Formula, Symmetry, Functional, Result
Na3PtH3Cl, Pmmm, DFT (r2SCAN), net magnetization 0.00 μB/atom
orthorhombic InNaTe, Cmcm, r2SCAN+rVV10, net magnetization 0.00 μB/atom
MgWP2, P63/mmc, DFT (r2SCAN), net magnetization 0.00 μB/atom
triclinic NbS2Br2, P-1, r2SCAN+D4, cell volume per atom 24.9 Å³ per atom
orthorhombic NiNa2P2, Cmcm, DFT (r2SCAN), heat of formation -0.53 eV atom⁻¹
monoclinic Sn2Cu2Sr, C2/m, DFT (r2SCAN), "r2SCAN electron-phonon resistivity at 300 K in the lowest-resistivity direction 15.66 micro-ohm cm; ratio of the largest to the smallest principal resistivity calculated with r2SCAN 1.64; electrical resistivity due to phonon scattering at 77 K, calculated with Ziman's formula and the r2SCAN functional 3.86 micro-ohm cm; phonon-limited temperature coefficient of resistivity α (r2SCAN, 300 K) 0.346 % per K; Drude relaxation time at 300 K (r2SCAN) 10.4 fs; Drude plasma frequency calculated with r2SCAN 4.94 eV"
tetragonal VTa2Si, I-42m, DFT (r2SCAN), heat of formation -0.39 eV atom⁻¹
Nb2CoB2, P4/mbm, DFT (r2SCAN), calculated density 7.81 g cm⁻³; E_coh per atom 6.66 eV atom⁻¹; N(EF) 0.306 per eV per atom